DFT results

According to PET-MAD-S 1.6+D3(BJ) (machine-learned potential), a nanosheet of MgMoO<sub>4</sub> [C2/c] (layer count 1) has a cleavage energy E<sub>cl</sub> of 0.4 J/m^2. At the PBEsol level, Ba3Ti2O6 [I4/mmm] (remark: without LO-TO splitting) shows a maximum zone-center phonon frequency (no LO-TO splitting) of 552 cm⁻¹.